DFT results

## NdAsO4 (P21/c), (010) surface
r²SCAN results
γ_surf: 0.7 J/m²

## rhombohedral Hf2V3Co(10-17) (R-3m), non-spin-polarized
r²SCAN results
γ_surf: 2.8 J/m²

## orthorhombic Rb2O2 (rubidium peroxide) (Immm), (011)-oriented surface
r²SCAN results
γ_surf: 0.2 J/m²

## monoclinic Cu2HgSnTe2S2(100) (C2)
r²SCAN results
γ_surf: 0.3 J/m²

## rhombohedral Ta6W(10-10) (R-3)
r2SCAN+rVV10 results
γ_surf: 3.2 J/m²

## berlinite (aluminium phosphate), (01-12)-oriented surface
r2SCAN+rVV10 results
γ_surf: 1.1 J/m²

## PbTi2SnO6 (P4mm), (100) surface
r²SCAN results
γ_surf: 0.9 J/m²

## monoclinic SbTe2(001) (C2/m)
r2SCAN+rVV10 results
γ_surf: 0.2 J/m²

## NiRuGa2 (P4/mmm), (111) surface, no spin
r²SCAN results
γ_surf: 1.4 J/m²

## La3CuSi2 (Pnma), (001) surface
r2SCAN+rVV10 results
γ_surf: 1.0 J/m²

## monoclinic Ag8Cd3AuGe4Te12Se4(11-1) (Cm)
r2SCAN+rVV10 results
γ_surf: 0.4 J/m²

## Lu4Zr3O12 (P-1), (111) surface
r²SCAN results
γ_surf: 1.0 J/m²

## orthorhombic Zr3CBi(130) (Cmcm)
r2SCAN+rVV10 results
γ_surf: 1.5 J/m²

## Ru2IrB2 (P4/mbm), (111) surface
r²SCAN results
γ_surf: 2.2 J/m²

## CdBiSb (P1), (010) surface
RPBE results
γ_surf: 0.1 J/m²

## tetragonal Hf2Ge(103) (I4/mcm)
GGA-PBEsol results
γ_surf: 2.4 J/m²